Simulation summary

| Crystal | Case | Method | Remark | Result |
|---|---|---|---|---|
| InAlP2 (P-4m2) with 6.25% S substitution for P (1.4×10²¹ cm⁻³) | ordered alloy, periodic array of neutral dopants, at the undoped r2SCAN lattice, no spin-orbit coupling | HSE06 on r2SCAN geometries | this method missed its lab check | computed band gap change of the undoped host at the same electron concentration in a jellium background -0.070 eV |
| amorphous In-Ga-O with In:Ga = 1:2 | O atom (bonded to 1 In and 2 Ga at 1.80 to 2.20 Å), defect-free, quenched sample 4 | r2SCAN with semicore states | such values missed their lab check; a learned potential made the glass | C_Q(¹⁷O) 4.89 MHz |
| Au interstitial in a-Si3N4 | charge +3, Fermi level at mid-gap, mean over cells' lowest sites | PBEsol on r2SCAN geometries | not checked against measurements; a learned potential made the glass; charge or spin leaves the guest in some cells; the guest binds to a flaw of the glass in some cells; an electronic state is unsure; this method may prefer other sites | solution energy relative to bulk Au 5.93 eV; solution energy relative to an isolated Au atom 2.20 eV |
| Nb2O5 glass | reaction Nb-O + NH3 → Nb-NH2 + H-O of one molecule with one Nb-O bond, at one 2.01 Å bond picked as typical, with the attacked Nb bonded to 5 O, and the leaving O to 3 Nb at angles of 105° and 124° to the bond | rev-vdW-DF2 on r2SCAN+rVV10 geometries | not checked against measurements; a learned potential made the glass; other bonds change too; the search is unsure in glasses with a metal | ΔE(free molecule + empty glass → pre-reaction complex) 0.06 eV |
| single Ir-for-Ni substitution 1.4 Å under the terminating Al plane of NiAl(100) | - | r2SCAN+rVV10 on rescaled rev-vdW-DF2 geometries | the same calculation in rev-vdW-DF2 missed its lab check on pure metals | impurity segregation energy, E(this site) − E(same site type 4.3 Å deep) -0.14 eV |
| O vacancy near the interface of SiO2 on the polar faces of GaN | 1.2 Å into the amorphous SiO2 from interface 1, the Ga face, (0001), of GaN against SiO2, total charge 0, reaction: the O vacancy + H2 → 2 H on its cations | r2SCAN + harmonic transition-state theory | one path at one site in one model; more than one step, with one saddle converged; only H's modes are counted, with one too many at the saddle; no tunnelling; not checked against measurements | k_H/k_D for the forward reaction at 125 °C 0.8; k_H/k_D for the forward reaction at 400 °C 1.0; reverse-rate isotope ratio, H over D, at T = 125 °C 0.9; reverse-rate isotope ratio, H over D, at T = 400 °C 0.9 |
| RhF adsorbed on Zn-precovered Rh(111) with 11.9 Zn atoms per nm² | 1.01 nm² cell | optB88-vdW//rev-vdW-DF2 | the same calculation in rev-vdW-DF2 missed its lab check on clean surfaces | formation energy w.r.t. Rh(s) + HF(g) + H2(g) -0.50 eV; adsorption energy penalty vs. the clean surface (positive = weaker binding) -1.42 eV |
| transition state for diffusion of P into the Mo/Si-terminated tetragonal MoSi2(110) surface | 1.9 P atoms/nm², between its most stable site on the surface and that 2.15 to 4.3 Å deep | rev-vdW-DF2 | the saddle leads to a state with a displaced host atom | P vibrational frequency (lower of two transverse modes, frozen lattice) 332 cm-1; wavenumber ν̃ of the higher of two localised P modes across the path in a static lattice 498 cm-1 |